DFT results

| crystal | case | method | remark | ΔE$_{seg}$ (bulk Mo substitutional reference, negative = exothermic segregation) [eV] |
|---|---|---|---|---|
| Mg at the Σ11 (113)[1$\bar{1}$0] symmetric tilt grain boundary in bcc Mo | substituting on the most open Mo site, one solute atom per 0.99 nm² | DFT-r2SCAN | this method missed its lab check | -1.16 |